Simulation summary

At the r2SCAN+rVV10 level, nitrogen-doped 2H-WSe₂ (P63/mmc) at a doping level of 6.7×10²⁰ atoms/cm³ (2.08% Se-site substitution) (bulk layered crystal, periodic array of neutral dopants, at the undoped r2SCAN+rVV10 lattice, site symmetry 3m) (remark: not checked against measurements) shows an average bond length around N of 2.011 Å, a N off-centering distance of 0.74 Å, a magnetic moment per dopant atom of 0.31 μB and an average nearest-neighbor distance of the replaced atom in the undoped crystal of 2.533 Å. According to r2SCAN meta-GGA, diamond (Fd-3m) with 0.781% of the C atoms replaced by N (1.4×10²¹ cm⁻³) (periodic array of neutral dopants, at the undoped r2SCAN lattice, site symmetry 3m) (remark: not checked against measurements) has an average bond length around N of 1.610 Å, a smallest interatomic separation between N and its nearest neighbors (NN) of 1.472 Å, a longest bond distance from N to its first coordination shell of 2.024 Å, a N off-centering distance of 0.23 Å, a magnetic moment per dopant atom of 1 μB and an average nearest-neighbor distance of the replaced atom in the undoped crystal of 1.541 Å. According to r2SCAN+rVV10, nitrogen-doped 2H-WS₂ (P63/mmc) at a doping level of 5.7×10²⁰ atoms/cm³ (1.56% S-site substitution) (bulk layered crystal, periodic array of neutral dopants, at the undoped r2SCAN+rVV10 lattice, site symmetry 3m) (remark: not checked against measurements) has an average bond length around N of 2.020 Å, a N off-centering distance of 0.56 Å and an average nearest-neighbor distance of the replaced atom in the undoped crystal of 2.409 Å. According to r2SCAN meta-GGA, nitrogen-doped 4H-SiC (P6_3mc) containing 1.0×10²¹ cm⁻³ of substitutional N_Si (2.08% of that sublattice) (periodic array of neutral dopants, site beside 4 C (hexagonal), at the undoped r2SCAN lattice, site symmetry 3m) (remark: not checked against measurements; another form is close in energy, and other methods may prefer it) has an average bond length around N of 1.803 Å, a smallest interatomic separation between N and its nearest neighbors (NN) of 1.598 Å, a longest bond distance from N to its first coordination shell of 2.419 Å, a N off-centering distance of 0.34 Å, a magnetic moment per dopant atom of 1 μB and an average nearest-neighbor distance of the replaced atom in the undoped crystal of 1.888 Å. According to r2SCAN meta-GGA, 3C-SiC (F-43m) with N on 6.25% of the C sites (3.0×10²¹ cm⁻³) (periodic array of neutral dopants, at the undoped r2SCAN lattice, site symmetry -43m) (remark: not checked against measurements) has an average bond length around N of 1.911 Å, a N off-centering distance of 0.00 Å and an average nearest-neighbor distance of the replaced atom in the undoped crystal of 1.887 Å. According to r2SCAN meta-GGA, 3C-SiC (F-43m) at a substitutional N doping level of 4.5×10²⁰/cm³ (0.926% of C sites) (periodic array of neutral dopants, at the undoped r2SCAN lattice, site symmetry -43m) (remark: not checked against measurements) has an average bond length around N of 1.911 Å, a N off-centering distance of 0.00 Å and an average nearest-neighbor distance of the replaced atom in the undoped crystal of 1.887 Å. At the r2SCAN meta-GGA level, SiGe (space group F-43m) doped with 8.7×10²⁰ cm⁻³ N occupying 3.7% of the Si sublattice (ordered alloy, periodic array of neutral dopants, at the undoped r2SCAN lattice, site symmetry -43m) (remark: not checked against measurements) shows an average bond length around N of 2.158 Å, a N off-centering distance of 0.00 Å and an average nearest-neighbor distance of the replaced atom in the undoped crystal of 2.402 Å.